Calculated properties

Compound	Space group	System	Theory	Remark	Result	lab value
SnC₂N₄	Pn-3m	-	DFT (r2SCAN)	without LO-TO splitting	top optical phonon 2402 cm-1	-
CoFeNbSi	F-43m	-	hybrid DFT (HSE06)	without LO-TO splitting	top optical phonon 292 cm-1	-
MnIn2	P4/mmm	-	hybrid DFT (HSE06)	-	net moment 1.26 μB/atom	-
PdBaGeSi₂	I4mm	-	DFT-PBEsol	-	energy of formation -0.60 eV/atom	-
AlGaSb₂	Pmn2₁	-	DFT (LDA)	-	energy of formation -0.16 eV/atom	-
Al₃GaN₃P	Amm2	-	BEEF-vdW	-	lowest optical phonon at the zone centre (negative if imaginary) 116.3 cm⁻¹	-
Zr₂Hf₂S₅Te₃	Pm	-	r2SCAN+D3(BJ)	-	volume 26.1 Å³/atom	-
In₂Ca₂S₅	P-3m1	(0001)-plane biaxial strain: +1.6%, cell clamped out of plane	PET-MAD-S 1.6+D3(BJ) (machine-learned potential)	-	energy relative to the unstrained cell 4.620 meV/atom; mean in-plane stress, positive in tension 1.797 GPa	-
PdSrH₆	R-3m	uniaxially strained by -1.5% along [0001]	DFT-PBEsol	-	volume 9.8 Å³/atom	-
Al2ScZn	F-43m	-	DFT (LDA)	-	energy of formation -0.18 eV/atom	-
Ge3BiGaTe6	R3m	-	vdW-DF3-opt1	-	volume 28.2 Å³/atom	-
InAgMg₂Se₄	I-42m	at 4 GPa	DFT-PBEsol	doubtful	mean electronic relative permittivity 6.646; long-wavelength refractive index (mean over directions) 2.578	-
Zn₆AgPd₂	P-62m	-	HSEsol+SOC	-	theoretical band gap 0.00 eV	-
1T-ZrS2	P-3m1	-	rVV10	doubtful	lattice thermal conductivity along the c axis at 300 K 3.538 W/(m K)	thermal conductivity 2.22 W/(m K)
ZrIn₂F₆	C2/m	uniaxially strained by +2% along [100]	DFT (r2SCAN)	-	theoretical smallest direct gap 3.361 eV	-
Mg2NiAg3	R-3m	on the lattice of Mg2NiCu3	DFT (r2SCAN)	without LO-TO splitting	top optical phonon 462 cm-1	-